With ωB97M-V/C-PCM//B3LYP-D4, we obtain for the aqueous cleavage of the Si-O bond of Si(OH)-O at a bridgehead of the cage Si(OSiH2O)3SiH (a cluster model of SiO2) by HF with H3O⁺ (3 additional explicit water molecules, 1 M preassociated etchant, associative pathway) (remark: this method missed its lab check; the change with temperature is unreliable) a log10(k_Eyring/s⁻¹) per bond at 80 °C with 1 mol/L pre-associated etchant of -1.1.

With PBE0-D3(BJ)/SMD//B3LYP-D4, we obtain for the aqueous cleavage of the Si-O bond of Si(OH)-O at a corner of the prism Si6O9, on the edge between its two triangles, whose other corners bear H (a cluster model of SiO2) by OH⁻ (3 additional explicit water molecules, 1 M etchant, associative mechanism) (remark: this method missed its lab check; the change with temperature is unreliable) a log10 of the Eyring rate constant per bond (s⁻¹) at 80 °C and 1 M etchant of 2.3.

Calculations on Zr-N cleavage by aqueous OH⁻ etchant on surface-oxidized Zr nitride (surface cluster model Zr(OH)₃-NHZr(OH)₃) (extra explicit H2O: 3, etchant: 1 mol/L, reaction type: hydrolysis) with ωB97M-V/C-PCM//B3LYP-D4 (remark: this method missed its lab check; the change with temperature is unreliable; rough, as its top isn't a saddle; the metal has fewer neighbors than in many solids, so may react far more easily than its film; the metal may hold too few waters; ωB97M-V's barriers on metals are below measured ones; forms with a further bridge, which can be much lower, were left out) yield a log10 of the Eyring rate constant per bond (s⁻¹) at 80 °C and 1 M etchant of 6.1.

Calculations on the attack of OH⁻ on SiF₃-CH₂SiH₃ (a cluster representing SiC or SiCO) with Si–C cleavage in water (3 additional explicit water molecules, 1 M etchant, associative mechanism) with ωB97M-V/C-PCM//B3LYP-D4 (remark: this method missed its lab check; the change with temperature is unreliable) yield a log10 of the Eyring rate constant per bond (s⁻¹) at 80 °C and 1 M etchant of -7.0.

With ωB97M-V/C-PCM//B3LYP-D4, we obtain for bond-breaking attack by two HF on the Si–C bond of the low-k SiOCH model cluster SiF₃–CH₃ in water (3 additional explicit water molecules, 1 M preassociated etchant, associative pathway) (remark: this method missed its lab check; the change with temperature is unreliable) a log10(k_Eyring/s⁻¹) per bond at 80 °C with 1 mol/L pre-associated etchant of -11.5.

With ωB97M-V/C-PCM//B3LYP-D4, we obtain for the aqueous cleavage of the Si-O bond of Si(OSiH3)2F-OSiH3 (a cluster model of SiO2) by OH⁻ with N(CH3)4⁺ (3 further explicit waters, etchant at 1 mol/L, its parts already together, associative path) (remark: this method missed its lab check; the change with temperature is unreliable) a log10(k_Eyring/s⁻¹) per bond at 80 °C with 1 mol/L pre-associated etchant of 3.9.

Calculations on the aqueous cleavage of the Si-O bond of Si(CH3)3-OSi(OH)3 (a cluster model of a silylated oxide or low-k film) by water (helped by acetic acid) (3 further explicit waters, etchant at 1 mol/L, direct path with no adduct) with LC-ωPBE-D3(BJ)/SMD//B3LYP-D4 (remark: this method missed its lab check; the change with temperature is unreliable) yield a log10 of the Eyring rate constant per bond (s⁻¹) at 80 °C and 1 M etchant of -1.9.

Calculations on Si-N bond breaking by HF(aq) together with H₃O⁺(aq) in a cluster model of polysilazane or H-rich silicon nitride (SiH₂(NH₂)-NHSiH₃) (3 additional explicit water molecules, 1 M preassociated etchant, associative pathway) with PBE0-D3(BJ)/SMD//B3LYP-D4 (remark: this method missed its lab check; the change with temperature is unreliable; probably overstates the barrier, as another protonated group would leave first; ωB97M-V's Si-N barriers are far below those from measured etch rates) yield a log10(k_Eyring/s⁻¹) per bond at 80 °C with 1 mol/L pre-associated etchant of 9.2.

With r2SCAN-D4/SMD//B3LYP-D4, we obtain for the aqueous cleavage of the Si-Si bond of Si(SiH3)2(OH)-SiH3 (a cluster model of silicon) by HF2⁻ (2 further explicit waters, etchant at 1 mol/L, associative path) (remark: this method missed its lab check; the change with temperature is unreliable) a log10 of the Eyring rate constant per bond (s⁻¹) at 80 °C and 1 M etchant of 0.1.

With LC-ωPBE-D3(BJ)/SMD//B3LYP-D4, we obtain for Si–O bond scission in aqueous Si(OSiH₃)₃-OH, a molecular model of SiO₂, by H2O with the aid of H₃PO₄ (3 additional explicit water molecules, 1 M etchant, associative mechanism) (remark: this method missed its lab check; the change with temperature is unreliable) a log10 of the Eyring rate constant per bond (s⁻¹) at 80 °C and 1 M etchant of 0.1 and a log10 of the Eyring rate constant per bond (s⁻¹) at 160 °C and 1 M etchant of 0.4.

Calculations on the aqueous cleavage of the Si-Ge bond of Si(OSiH3)(GeH3)2-GeH3 (a cluster model of SiGe under its native oxide) by OH⁻ (3 further explicit waters, etchant at 1 mol/L, associative path) with r2SCAN-D4/SMD//B3LYP-D4 (remark: this method missed its lab check; the change with temperature is unreliable; rough, as its top isn't a saddle; ωB97M-V's barriers for Ge and SiGe are far above those from measured etch rates) yield a log10 of the Eyring rate constant per bond (s⁻¹) at 80 °C and 1 M etchant of 6.4.

Calculations on the aqueous-phase hydrolysis of the In-Sb linkage by water in the In(OH)₂(H₂O)-SbH₂ cluster representing InSb (hydrolyzed in pure water, 3 more waters included explicitly) with LC-ωPBE-D3(BJ)/SMD//B3LYP-D4 (remark: this method missed its lab check; the change with temperature is unreliable; the metal has fewer neighbors than in many solids, so may react far more easily than its film; the metal may hold too few waters; ωB97M-V's barriers on metals are below measured ones) yield a log₁₀(k_TST/s⁻¹) per bond (pure H₂O, 80 °C) of -4.2 and a log₁₀(k_TST/s⁻¹) per bond (pure H₂O, 160 °C) of -2.8.